Computed values

## free pair of neutral helium and titanium atoms, lowest electronic state found, head-on collision, vs. center-of-mass energy
scalar-relativistic MP2 results
remark: not checked against measurements
r_min(E = 1 eV): 1.793 Å
r_min(E = 3 eV): 1.374 Å
r_min(E = 10 eV): 1.079 Å
r_min(E = 30 eV): 0.815 Å
r_min(E = 100 eV): 0.547 Å
r_min(E = 300 eV): 0.3667 Å

## an isolated pair of neutral H and Na atoms, lowest electronic state found, head-on collision, by centre-of-mass energy
scalar-relativistic LDA results
remark: not checked against measurements
r_min(E = 1 eV): 1.148 Å
r_min(E = 3 eV): 1.022 Å
r_min(E = 10 eV): 0.775 Å
r_min(E = 30 eV): 0.516 Å
r_min(E = 100 eV): 0.3235 Å
r_min(E = 300 eV): 0.1961 Å

## free pair of neutral helium and tantalum atoms, lowest electronic state found, head-on collision, vs. center-of-mass energy
scalar-relativistic CCSD(T) results
remark: not checked against measurements; lacks spin-orbit coupling, which matters here
r_min(E = 1 eV): 1.700 Å
r_min(E = 3 eV): 1.427 Å
r_min(E = 10 eV): 1.166 Å
r_min(E = 30 eV): 0.922 Å
r_min(E = 100 eV): 0.664 Å

## an isolated pair of neutral Cl and Sb atoms, lowest electronic state found, head-on collision, by centre-of-mass energy
scalar-relativistic LDA results
remark: not checked against measurements
r_min(E = 1000 eV): 0.585 Å
r_min(E = 3000 eV): 0.3939 Å

## an isolated pair of neutral Zn and Br atoms, lowest electronic state found, head-on collision, by centre-of-mass energy
scalar-relativistic ωB97M-V results
remark: not checked against measurements
r_min(E = 1000 eV): 0.588 Å
r_min(E = 3000 eV): 0.4092 Å

## free pair of neutral beryllium and iron atoms, lowest electronic state found, head-on collision, vs. center-of-mass energy
scalar-relativistic CCSD(T) results
remark: not checked against measurements; less sure, as one determinant describes the pair poorly
r_min(E = 3 eV): 1.419 Å

## free pair of neutral silver and cesium atoms, lowest electronic state found, head-on collision, vs. center-of-mass energy
scalar-relativistic MP2 results
remark: not checked against measurements
r_min(E = 1 eV): 2.207 Å
r_min(E = 3 eV): 2.042 Å
r_min(E = 10 eV): 1.786 Å
r_min(E = 30 eV): 1.525 Å
r_min(E = 100 eV): 1.238 Å
r_min(E = 300 eV): 0.993 Å

## free pair of neutral hydrogen and gallium atoms, lowest electronic state found, head-on collision, vs. center-of-mass energy
scalar-relativistic ωB97M-V results
remark: not checked against measurements
r_min(E = 1 eV): 1.091 Å
r_min(E = 3 eV): 1.013 Å
r_min(E = 10 eV): 0.855 Å
r_min(E = 30 eV): 0.655 Å
r_min(E = 100 eV): 0.4356 Å
r_min(E = 300 eV): 0.2862 Å

## free pair of neutral rubidium and cesium atoms, lowest electronic state found, head-on collision, vs. center-of-mass energy
scalar-relativistic LDA results
remark: not checked against measurements
r_min(E = 1 eV): 2.688 Å
r_min(E = 3 eV): 2.375 Å
r_min(E = 10 eV): 2.005 Å
r_min(E = 30 eV): 1.659 Å
r_min(E = 100 eV): 1.282 Å
r_min(E = 300 eV): 0.968 Å

## free pair of neutral strontium and mercury atoms, lowest electronic state found, head-on collision, vs. center-of-mass energy
scalar-relativistic CCSD(T) results
remark: not checked against measurements
r_min(E = 1 eV): 2.698 Å
r_min(E = 3 eV): 2.337 Å
r_min(E = 10 eV): 1.910 Å
r_min(E = 30 eV): 1.558 Å
r_min(E = 100 eV): 1.231 Å
r_min(E = 300 eV): 0.973 Å

## free pair of neutral potassium and thallium atoms, lowest electronic state found, head-on collision, vs. center-of-mass energy
scalar-relativistic Hartree-Fock results
remark: not checked against measurements; lacks spin-orbit coupling, which matters here
r_min(E = 1 eV): 2.624 Å
r_min(E = 3 eV): 2.248 Å
r_min(E = 10 eV): 1.848 Å
r_min(E = 30 eV): 1.502 Å
r_min(E = 100 eV): 1.157 Å

## an isolated pair of neutral Ca and Te atoms, lowest electronic state found, head-on collision, by centre-of-mass energy
scalar-relativistic r²SCAN results
remark: not checked against measurements
r_min(E = 1 eV): 2.034 Å
r_min(E = 3 eV): 1.942 Å
r_min(E = 10 eV): 1.744 Å
r_min(E = 30 eV): 1.472 Å
r_min(E = 100 eV): 1.153 Å
r_min(E = 300 eV): 0.863 Å

## free pair of neutral antimony and bismuth atoms, lowest electronic state found, head-on collision, vs. center-of-mass energy
scalar-relativistic CCSD(T) results
remark: not checked against measurements; lacks spin-orbit coupling, which matters here
r_min(E = 1 eV): 2.085 Å
r_min(E = 3 eV): 2.001 Å
r_min(E = 10 eV): 1.825 Å
r_min(E = 30 eV): 1.593 Å
r_min(E = 100 eV): 1.305 Å

## free pair of neutral phosphorus and gold atoms, lowest electronic state found, head-on collision, vs. center-of-mass energy
scalar-relativistic CCSD(T) results
remark: not checked against measurements
r_min(E = 1 eV): 1.748 Å
r_min(E = 3 eV): 1.669 Å
r_min(E = 10 eV): 1.510 Å
r_min(E = 30 eV): 1.307 Å
r_min(E = 100 eV): 1.056 Å
r_min(E = 300 eV): 0.829 Å

## free pair of neutral yttrium and cadmium atoms, lowest electronic state found, head-on collision, vs. center-of-mass energy
scalar-relativistic MP2 results
remark: not checked against measurements
r_min(E = 3000 eV): 0.4843 Å

## free pair of neutral sulfur and lutetium atoms, lowest electronic state found, head-on collision, vs. center-of-mass energy
scalar-relativistic MP2 results
remark: not checked against measurements
r_min(E = 1 eV): 1.697 Å
r_min(E = 3 eV): 1.644 Å
r_min(E = 10 eV): 1.513 Å
r_min(E = 30 eV): 1.304 Å
r_min(E = 300 eV): 0.806 Å
r_min(E = 1000 eV): 0.573 Å

## free pair of neutral helium and fluorine atoms, lowest electronic state found, head-on collision, vs. center-of-mass energy
scalar-relativistic r²SCAN results
remark: not checked against measurements
r_min(E = 1000 eV): 0.1308 Å
r_min(E = 3000 eV): 0.0605 Å

## free pair of neutral gold and thallium atoms, lowest electronic state found, head-on collision, vs. center-of-mass energy
scalar-relativistic MP2 results
remark: not checked against measurements
r_min(E = 300 eV): 1.061 Å

## free pair of neutral tellurium and iridium atoms, lowest electronic state found, head-on collision, vs. center-of-mass energy
scalar-relativistic ωB97M-V results
remark: not checked against measurements
r_min(E = 300 eV): 1.014 Å
r_min(E = 1000 eV): 0.761 Å
r_min(E = 3000 eV): 0.560 Å

## an isolated pair of neutral Li and Cs atoms, lowest electronic state found, head-on collision, by centre-of-mass energy
scalar-relativistic LDA results
remark: not checked against measurements
r_min(E = 1 eV): 2.201 Å
r_min(E = 3 eV): 1.844 Å
r_min(E = 10 eV): 1.466 Å
r_min(E = 30 eV): 1.135 Å
r_min(E = 100 eV): 0.797 Å
r_min(E = 300 eV): 0.556 Å

## free pair of neutral oxygen and platinum atoms, lowest electronic state found, head-on collision, vs. center-of-mass energy
scalar-relativistic MP2 results
remark: not checked against measurements
r_min(E = 300 eV): 0.688 Å
r_min(E = 1000 eV): 0.4898 Å
r_min(E = 3000 eV): 0.3316 Å

## free pair of neutral titanium and lanthanum atoms, lowest electronic state found, head-on collision, vs. center-of-mass energy
scalar-relativistic MP2 results
remark: not checked against measurements
r_min(E = 30 eV): 1.381 Å
r_min(E = 100 eV): 1.108 Å
r_min(E = 300 eV): 0.860 Å
r_min(E = 1000 eV): 0.611 Å
r_min(E = 3000 eV): 0.4343 Å

## free pair of neutral scandium and manganese atoms, lowest electronic state found, head-on collision, vs. center-of-mass energy
scalar-relativistic CCSD(T) results
remark: not checked against measurements
r_min(E = 30 eV): 1.129 Å
r_min(E = 100 eV): 0.891 Å
r_min(E = 300 eV): 0.692 Å
r_min(E = 1000 eV): 0.500 Å
r_min(E = 3000 eV): 0.334 Å

## free pair of neutral strontium and antimony atoms, lowest electronic state found, head-on collision, vs. center-of-mass energy
scalar-relativistic LDA results
remark: not checked against measurements
r_min(E = 1000 eV): 0.695 Å
r_min(E = 3000 eV): 0.4882 Å